{"formula": "3C-carborundum", "sg": "No. 216", "case": "Fe in an interstitial position (Fe_i), neutral, 2 unpaired electrons", "xc": "HSE06 (partly with r²SCAN force constants) + T-matrix", "remark": "not checked against measurements; leaves out scattering by the defect's spin or reorientation; from a small supercell, whose images affect the defect strongly", "resonant phonon-scattering frequency [THz]": 4.8}